Q: What does PET-OMat-S (machine-learned potential) give for a Se-on-As substitution (site 2 of 4) in In$_{3}$B$_{2}$As$_{4}$Sb (P1, triclinic) (1-in-16 replacement)?
A: The substitution energy is -0.54 eV.

Task: estimate the DFT (PBEsol) result for an O-on-F substitution in BaRhF$_{6}$ (R$\bar{3}$m, rhombohedral) (1-in-18 replacement).
Answer: substitution energy 1.82 eV

Q: What does hybrid DFT (HSE06) give for a W-on-Mo substitution in Ti$_{3}$MoSi$_{4}$ (Pmmm, orthorhombic) (1-in-4 replacement)?
A: The substitution energy is 0.49 eV.

Task: estimate the r2SCAN+D3(BJ)-ATM result for an In-on-Ta substitution in M'-YTaO$_{4}$ (1-in-4 replacement).
Answer: substitution energy 9.30 eV

Q: What does DFT (PBEsol) give for a Nb-on-Sc substitution in scheelite-type ScVO$_{4}$ (I4$_{1}$/a, tetragonal) (1-in-8 replacement)?
A: The substitution energy is 2.91 eV.

Q: What does DFT (r2SCAN) give for a Fe-on-Mn substitution in VMoMn$_{4}$ (F$\bar{4}$3m, cubic) (1-in-16 replacement)?
A: The substitution energy is 0.21 eV.

Task: estimate the DFT (PBEsol) result for a Zr-on-Nb substitution in defect pyrochlore KNbO$_{3}$ (1-in-8 replacement).
Answer: substitution energy 0.80 eV

Q: What does vdW-DF3-opt2 give for a Pb-on-K substitution in cubic KTaO$_{3}$ (1-in-8 replacement) (remark: doubtful: it includes the strain energy of another functional's geometry)?
A: The substitution energy is 2.43 eV.

Q: What does PET-OMat-S+D3(BJ) (machine-learned potential) give for a Te-on-As substitution (next to 1 Al and 3 Ga) in Ga$_{2}$Al$_{2}$AsSb$_{3}$ (Pm, monoclinic) (1-in-4 replacement)?
A: The substitution energy is 0.25 eV.

Q: What does r2SCAN+SOC give for a substitutional chlorine impurity at the sulfur site in Ga2SSeTe (Cm) (site fraction 1/6)?
A: The substitution energy is 0.94 eV.

Task: estimate the r2SCAN+rVV10 result for a Ti-on-Ga substitution (site 3 of 6) in Ga$_{6}$AlP$_{3}$As$_{4}$ (Cm, monoclinic) (1-in-18 replacement).
Answer: substitution energy 0.57 eV

Task: estimate the DFT (LDA) result for a Nb-on-Se substitution in β-GaSe (P6$_{3}$/mmc, hexagonal) (1-in-16 replacement) (remark: doubtful: it includes the strain energy of another functional's geometry).
Answer: substitution energy 4.39 eV

Task: estimate the DFT (LDA) result for a Mo-on-Zr substitution in Zr$_{2}$Zn$_{3}$In$_{3}$ (Pmmm, orthorhombic) (1-in-8 replacement) (remark: doubtful: it includes the strain energy of another functional's geometry).
Answer: substitution energy 2.15 eV

Task: estimate the DFT (PBEsol) result for a Zn-on-Cu substitution in CoCuAl$_{2}$ (Fm$\bar{3}$m, cubic) (1-in-8 replacement) (remark: doubtful).
Answer: substitution energy 0.64 eV

Q: What does SOGGA give for a Co-on-Rh substitution in SrRhNiGa$_{2}$ (I$\bar{4}$m2, tetragonal) (1-in-5 replacement) (remark: doubtful: it includes the strain energy of another functional's geometry)?
A: The substitution energy is 1.03 eV.

Task: estimate the DFT (r2SCAN) result for an As-on-Si substitution in SrPt$_{2}$CuSi$_{2}$ (P$\bar{3}$m1, trigonal) (1-in-8 replacement).
Answer: substitution energy 0.41 eV